DFT results

Formula, Symmetry, System, expt., Theory, Remark, Result
EuHfO2Cl2, P4mm, -, -, r²SCAN, -, max. atomic spin moment ms 6.460 μB
scandia, R3m, -2.4% uniaxial deformation along [11-20], unstrained Sc2O3 (Ia-3): density = 3.86 g/cm³ (calculated theoretical (pore-free) density), PBEsol, -, a 3.405 Å; lattice constant c 18.30 Å; crystallographic density Dx 3.815 g/cm^3; mean nearest-neighbour distance 2.034 Å; shortest Sc–neighbor distance in the first coordination shell 1.955 Å; longest Sc–X distance (X = first-shell neighbor) 2.311 Å
TaPtS4, P2/m, -, -, r²SCAN, -, D(E) averaged from about 0.2 eV below to about 0.2 eV above EF 0.581 states/eV per atom
Co8GeSi7, R3, -, -, vdW-DF-cx, doubtful: it includes the strain energy of another functional's geometry, heat of formation -0.6 eV atom⁻¹
O4SiSn, Cmmm, biaxially strained by -2% in the (001) plane, -, PBEsol, -, longest Si–X distance (X = first-shell neighbor) 1.873 Å; out-of-plane strain ε⊥ for the (001) orientation 1.460 %
MnNa6Te4, P6_3mc, ferromagnetic configuration, -, RPBE, doubtful: it includes the strain energy of another functional's geometry, heat of formation -0.9 eV atom⁻¹
Sb2Se2Te, -, "2D slab, biaxial in-plane strain ε = +0.8%", -, PBE+D3(BJ), -, harmonic mean of the directional hole effective masses 0.473 m_0
ReW3, Immm, "under uniaxial strain of +1.6% in the [010] direction, other dimensions fixed", "unstrained ReW3 (A15, Pm-3n): band gap = 0 eV (a metal, no gap)", SCAN, -, calculated VBM–CBM gap 0.0 eV